We ran DFT-r2SCAN on a Zn atom (bonded to 4 O; 3.75 Å from the defect) at interstitial H (charge -1; as a hydroxyl; nearest metals Zn at 2.3 Å, Zn at 2.4 Å, Zn at 2.8 Å, Zn at 2.8 Å and In at 2.8 Å) in non-crystalline In–Ga–Zn oxide with [In]:[Ga]:[Zn] = 5:1:6 (remark: not checked against measurements; a learned potential made the glass; it may ionize in a larger cell; metals trap two of the electrons, and in HSE06 such forms are almost never as stable as charge +1; includes a lasting rearrangement of the glass; without the cell's charged background, about 0.2 eV higher per unit of positive charge; with the core hole its sign may differ) and found that its initial-state Zn 1s binding-energy shift (relative to its element's mean in the defect-free film) is 0.17 eV and its initial-state Zn 1s binding-energy shift (relative to the same atom without the defect) is 0.09 eV. When gaseous OsO2Cl2 (name: dichlorodioxoosmium) is calculated with binary-encounter-Bethe (BEB) theory on Hartree-Fock orbitals with an ωB97M-V threshold (remark: not checked against measurements; Hartree-Fock's electronic state may differ from DFT's), the total electron-impact ionization cross section at 12 eV is 0.174 Å², the total electron-impact ionization cross section at 15 eV is 0.877 Å², the total electron-impact ionization cross section at 20 eV is 3.23 Å², the total electron-impact ionization cross section at 30 eV is 7.19 Å², the total electron-impact ionization cross section at 50 eV is 10.8 Å² and the total electron-impact ionization cross section at 70 eV is 11.9 Å². We ran optB88-vdW//rev-vdW-DF2 on AlHF₂ adsorbed on RhAl(110) exposing both Al and Rh atoms (remark: the same calculation in rev-vdW-DF2 missed its lab check) and found that its adsorption energy (negative if bound) is -2.56 eV and its formation energy (against Al(s), HF(g) and H2(g)) is -5.06 eV. When the band of the P-H stretch of PH2 bonded to Si (2 modes per cell) at the reacting site after the step PH3(g) → PH2* + H* (at the two atoms of one dimer (bare Si and bare Si)) on clean 2×1-reconstructed Si(001) surface (2.4 nm² per periodic cell) is calculated with r2SCAN+rVV10 (remark: the product may have lower forms), the mean length of the stretching bonds is 1.425 Å and the Cartesian force constant between the bond's two atoms (along the bond) is 19.3 eV/Å². We ran HSE06 on r2SCAN+rVV10 geometries on monolayer SnTe (SnS type) (biaxially strained by -1%, polar distortion removed, polar-phase cell retained) (remark: not checked against measurements; rough at this method's coarser settings) and found that its energy relative to the polar form is 8.90 meV per 4-atom cell. When gaseous MoCl4(NCMe)2 (name: bis(acetonitrile)tetrachloromolybdenum) is calculated with B2GP-PLYP-D3(BJ)//ωB97X-D3(BJ) (remark: not checked against measurements), the vertical ionization energy is 7.54 eV, the adiabatic ionization energy is 7.12 eV, the vertical electron affinity is 2.15 eV, the adiabatic electron affinity is 2.47 eV and the anion vertical detachment energy is 2.69 eV. We ran PBE0-D3(BJ) on the gas-phase reaction BMe3(OMe2) → BMe3 + Me2O and found that its B-O distance to the leaving ligand in the reactant is 1.829 Å, its total Wiberg-Mayer bond order to the leaving ligand is 0.42, its relaxed force constant of the bond that breaks is 29 N/m, its Bader charge on the leaving ligand in the reactant is 0.05 e and its electronic dissociation energy to unrelaxed fragments is 73 kJ/mol. When SnCl₂⁻ formation from gaseous SnCl₂(C₂H₄) by electron-induced dipolar dissociation with loss of C₂H₄⁺ is calculated with PBE0-D3(BJ)//ωB97X-D3(BJ) (remark: not checked against measurements), the thermochemical threshold energy at 0 K is 8.98 eV. We ran harmonic transition-state theory on optB88-vdW//rev-vdW-DF2 on Ta(HCl)(NH₂)* → Ta(NH₂)* + HCl* on the N-terminated ε-TaN(10-11) surface (remark: the same calculation in rev-vdW-DF2 missed its lab check on barriers; freeing the products takes more than this barrier; the barrier may be far too high, as the path may not begin at the reactant's lowest pose; a reactant or product has no intact minimum; further bonds break past the saddle) and found that its log10 of the forward rate constant in s⁻¹ (200 °C) is 9.4, its log10 of the forward rate constant in s⁻¹ (300 °C) is 9.8 and its log10 of the forward rate constant in s⁻¹ (400 °C) is 10.1. When an N atom (in C6H16NSi; bonded to 2 C and Si) of reacted SiH3(NiPr2) (split into C6H16NSi (on O) and H (on Mo)) on Mo(110) surface with a 1/2 ML (2×1) oxygen overlayer in threefold sites (surface coverage 0.89 nm⁻²) is calculated with RPBE ΔSCF on r2SCAN+rVV10 geometries (remark: its lab check passed, but had no case like this; other products may be lower; the hole is probably overscreened in this small cell), the core-level N 1s binding energy (from the Fermi level, calibrated to one measured line) is 398.41 eV. We ran DFT-r2SCAN on a Ga atom (bonded to 4 O; 3.48 Å from the defect) at an O vacancy (charge +2; the missing O was bonded to 1 In and 2 Ga; nearest metals In at 2.1 Å, Ga at 2.3 Å, Ga at 2.5 Å, Ga at 2.6 Å and Ga at 3.5 Å) in non-crystalline In–Ga–Zn oxide with [In]:[Ga]:[Zn] = 2:3:1 (remark: such values missed their lab check; a learned potential made the glass) and found that its quadrupole coupling C_Q of ⁷¹Ga is -23.7 MHz and its field-gradient asymmetry η is 0.82. We ran rev-vdW-DF2 on single-layer WSe₂ capped with one MoSSe layer (Se-Mo-S, S outermost) in AbA-CbC stacking order (stacking order: bottom → top, anions: uppercase, in-plane lattices: strained to match) (remark: not checked against measurements; sensitive to the choice of valence shells) and found that its energy relative to AbA BaB stacking is 27.84 meV per unit cell and its interlayer spacing between the facing atomic planes is 3.313 Å. When the aqueous cleavage of the Ge-O bond of Ge(OH)3-OGe(OH)3 (a cluster model of GeO2) by HF2⁻ with NH4⁺ (3 further explicit waters, etchant at 1 mol/L, its parts already together, associative path) is calculated with ωB97M-V/SMD//B3LYP-D4 (remark: this method missed its lab check), the electronic energy of the reactant complex relative to the separated reactants is -65.6 kJ/mol, the electronic energy of the first transition state relative to the separated reactants (Ge-F forms) is -56.5 kJ/mol, the electronic energy of the first intermediate relative to the separated reactants (adduct) is -79.6 kJ/mol, the electronic energy of the second transition state relative to the separated reactants (H transfer) is -77.8 kJ/mol, the electronic energy of the second intermediate relative to the separated reactants (adduct) is -83.7 kJ/mol and the electronic energy of the third transition state relative to the separated reactants (Ge-O breaks) is -66.7 kJ/mol. When the gas-phase dissociative ionization e⁻ + n-C3F7OCH3 → CH3OCFCF2CF3 + F⁺ + 2 e⁻ (parent molecule: heptafluoropropyl methyl ether) is calculated with PBE0-D3(BJ)//ωB97X-D3(BJ), the thermochemical threshold energy at 0 K is 22.40 eV. When the reaction Ru(EtCp)2 → C14H17Ru* + H* (by C-H scission; Ru(EtCp)2 = bis(ethylcyclopentadienyl)ruthenium) at a full inhibitor layer of aniline (bound by aniline → C6H6N* + ½ H2; 2.0 per nm²), less one molecule per cell, on pristine Co(0001) (in-plane cell area 1.47 nm²) is calculated with rev-vdW-DF2//r2SCAN+rVV10 (remark: not checked against measurements), the reaction energy (from the separated reactants to the adsorbed products) is -1.29 eV. We ran rev-vdW-DF2//r2SCAN+rVV10 on the reaction O-H* + AlMe3 → O-AlMe2* + CH4 (first ligand exchange) on α-cristobalite SiO₂(101) with single silanols (one OH per surface Si) at 4.9 per nm² (in-plane supercell area 1.63 nm²) (remark: r2SCAN+rVV10 missed its lab check on barriers) and found that its activation barrier (from the adsorbed state) is 0.47 eV, its transition-state energy (relative to the separated reactants) is -0.46 eV and its reverse barrier (from the adsorbed products) is 1.97 eV. We ran DFT-r2SCAN on a Cu-for-C substitution (Cu_C) in molybdenum monocarbide (MoC) (space group P-6m2) and found that its Bader charge of Cu is -0.37 e, its magnetic moment of Cu is 0.0 μB, its relaxation volume is 9.2 Å³, its shortest Cu-Mo distance is 2.32 Å and its shortest Cu-C distance is 2.80 Å. We ran DFT-PBEsol on perovskite SrHfO3 with 6 Ba for Sr in 8 formula units (one quasi-random cell, stress-free, space group P2/m, pseudocubic axes a ≤ b ≤ c, single domain at 0 K and fixed strain) (remark: the same calculation in r2SCAN+rVV10 missed its lab check; its symmetry isn't settled) and found that its mean static permittivity is 41.6, its static permittivity along a is 43.7, its static permittivity along b is 44.6 and its static permittivity along c is 36.5. When the gas-phase DEA channel SO₂H₂ + e⁻ → S(O)H₂⁻ (as loosely bound fragments) + O is calculated with CCSD(T)//ωB97X-D3(BJ) (remark: not checked against measurements), the thermochemical threshold energy at 0 K is 3.52 eV. We ran DFT-PBEsol on the step along [1-10] on the (110) surface of Cu (space group Fm-3m) (unreconstructed, one layer high, from the vicinal (3 3 -1) surface with terraces 5.3 Å wide, for the Cu atom with 9 neighbours within 3.03 Å) and found that its outward displacement from the bulk site (normal to the vicinal surface) is -0.01 Å, its mean change in its bond lengths from the bulk is -0.6 % and its centre of its occupied d states (relative to the Fermi level) is -2.56 eV. When gaseous MoSF (name: fluorosulfidomolybdenum) is calculated with ωB97M-V//ωB97X-D3(BJ), the ground-state spin multiplicity is 4. We ran r2SCAN+rVV10 on Sr-doped polar orthorhombic Hf₀.₅Zr₀.₅O₂ (Pca2₁) with Sr on 3.12% of cation sites and charge-compensating vacancies on 1.56% of O sites ((111) thin film under 0% biaxial strain, one quasirandom Zr₁₆Hf₁₅SrO₆₃ supercell) (remark: not checked against measurements) and found that its computed band gap (counting any defect levels) is 4.05 eV. When BuNH2 adsorbed on bare RuO2(110) (coverage 0.85 × 10¹⁴ cm⁻², molecular state) is calculated with r2SCAN+rVV10 (remark: this method missed its lab check; the slab's magnetism is unchecked; the slab's magnetism is probably much exaggerated), the adsorption energy (negative if bound) is -2.64 eV. We ran one-shot HSE06 on r2SCAN+rVV10 orbitals and geometries on a freestanding (111)-oriented HfO₂ thin film 5 cation layers thick, cut from the ferroelectric orthorhombic Pca2_1 phase (spontaneous polarization along c, positive termination gains 1 Cl⁻ and negative termination gains 1 H⁺, both per 45 Å²) (remark: not checked against measurements; sensitive to the arrangement of H; the k-mesh can miss a band edge) and found that its electron affinity (from the bulk band edge, polarization's positive face) is 2.46 eV and its electron affinity (from the bulk band edge, polarization's negative face) is 1.05 eV. We ran rev-vdW-DF2 on SiF₃N(CH₃)₂ adsorbed on CoSi(100) exposing both Co and Si atoms and found that its shortest bond from adsorbate N to surface Co is 2.17 Å, its C-N bond length within the adsorbate is 1.50 Å, its N-Si bond length within the adsorbate is 1.75 Å and its longest Si-F bond length within the adsorbate is 1.59 Å. When a Ga atom (bonded to 5 O; 3.39 Å from the defect) at interstitial H (charge -1; as H on metal; nearest metals Ga at 1.6 Å, Ga at 2.5 Å, In at 2.7 Å, Ga at 2.9 Å and Ga at 3.4 Å) in non-crystalline In–Ga–Zn oxide with [In]:[Ga]:[Zn] = 1:4:1 is calculated with DFT-r2SCAN (remark: not checked against measurements; a learned potential made the glass; usually not the lowest form at this charge; without the cell's charged background, about 0.2 eV higher per unit of positive charge; with the core hole its sign may differ), the initial-state Ga 1s binding-energy shift (relative to its element's mean in the defect-free film) is -0.34 eV and the initial-state Ga 1s binding-energy shift (relative to the same atom without the defect) is 0.01 eV. When the decomposition of surface-bound SiCl₂N(CH₃)₂ to surface-bound N(CH₃)₂ and SiCl₂ on silicon-terminated NbSi₂(10-12) is calculated with r2SCAN+rVV10//rev-vdW-DF2 (remark: the same calculation in rev-vdW-DF2 missed its lab check), the activation barrier from the adsorbed reactant is 0.67 eV. We ran HSE06 on r2SCAN geometries on 1.3×10²¹ cm⁻³ N-doped SiC (polytype 4H, P63mc, Si-site dopant fraction 2.78%) (ordered neutral k-site dopants, 4 C neighbors, undoped-host lattice (r2SCAN), site sym. m, w/o SOC) (remark: not checked against measurements; another form is close in energy, and other methods may prefer it; the valence band edge is ill-defined) and found that its computed mean energy of the majority-spin N p level in the gap (above the valence band edge) is 0.97 eV, its computed bottom of the majority-spin N p level in the gap (above the valence band edge) is 0.90 eV, its computed top of the majority-spin N p level in the gap (above the valence band edge) is 1.11 eV, its filling of the majority-spin N p level in the gap is 100 % and its share on N of the majority-spin N p level in the gap is 34 %. When an ordered monolayer of the carboxylic acid C13H26O2 (R-COOH → RCOO* + ½ H2, R = dodecyl) on bare W(110) is calculated with optB88-vdW on rev-vdW-DF2 geometries (remark: this kind of calculation missed its lab check; at one density or more, a carboxylate has bent over, and binds through its carbon too; at one density or more, a packing with broken molecules is lower, so the layer may not last), the packing density with the lowest energy per molecule (out of 3.54, 4.04 and 4.72) is 3.54 molecules/nm². When an O atom (of a hydroxyl; neighbours Ga at 1.85 Å (which has 4 O), Zn at 1.97 Å (4 O); H at 1.010 Å; 1.01 Å from the defect) at interstitial H (charge -1; as a hydroxyl; nearest metals Zn at 2.4 Å, Ga at 2.4 Å, Zn at 2.4 Å, Zn at 2.7 Å and Zn at 2.7 Å) in non-crystalline Ga-Zn oxide of metal composition Ga:Zn = 1:2 is calculated with HSE06 on r2SCAN geometries (remark: such values missed their lab check; a learned potential made the glass; metals trap two of the electrons, and in HSE06 such forms are almost never as stable as charge +1), the quadrupole coupling C_Q of ¹⁷O is 5.43 MHz and the field-gradient asymmetry η is 0.63. When the F interstitial (Fᵢ) in ruthenium metal (Ru) (space group P6₃/mmc) is calculated with RPBE + defect scattering theory, the residual resistivity in the dilute limit (averaged over directions) is 8.24 μΩ cm per at.%. We ran r2SCAN+rVV10 on rescaled rev-vdW-DF2 geometries on the Ru_Ti point defect 4.2 Å beneath the Al-terminated (110) surface of γ-TiAl (indices given with respect to the four-atom unit cell) (remark: the same calculation in rev-vdW-DF2 missed its lab check on pure metals; the slab may have a lower magnetic state) and found that its substitution energy (Ru taken from solid Ru, Ti returned to solid Ti) is 0.01 eV.